First-principles data

formula; space group; case; method; theoretical lowest direct bandgap [eV]
BiSbSSe2; P3m1; lattice parameters set to InSbSSe2 values; evGW@r2SCAN; 0.328